Task: estimate the r²SCAN result for Mg-doped Σ3 (111)[1-10] symmetric tilt grain boundary in bcc Mo (solute on the most highly compressed Mo site, 0.69 nm² of boundary per solute atom) (remark: this method missed its lab check).
Answer: dopant or impurity segregation energy, bulk Mo substitutional site as zero (negative if trapped) 0.26 eV